Simulation summary

Crystal  Case  Functional  E_def(surface) [eV]  Adsorbate strain energy (distortion/interaction analysis) [eV]  Adsorbate-surface interaction energy E_int at the adsorbed geometry [eV]  Nonlocal dispersion contribution to the adsorption energy [eV]  Change in vibrational zero-point energy (ZPE) due to adsorption [eV]  Maximum harmonic frequency of the adsorbate [cm^-1]
SiH4 on mixed Cl/NH-terminated β-Si3N4(0001), 6.0 Cl and 6.0 NH per nm²  intact molecule, surface coverage 0.67 nm^-2  r2SCAN+rVV10  0.00  0.00  -0.14  -0.11  0.03  2242